Q: What does r2SCAN+rVV10 give for a surface Hf atom (bonded to 6 O, and to N of the adsorbate; 1.3 Å below the adsorbate-free surface's top heavy atom; one of 2 alike) beside reacted benzotriazole (split into C6H4N3 (on Hf) and H (on O)) on bare monoclinic HfO2(-111) (coverage 0.76 per nm²) (remark: other products may be lower)?
A: The shortest bond length Hf-O is 2.05 Å, the longest bond length Hf-O is 2.21 Å and the bond length Hf-N (to the adsorbate) is 2.27 Å.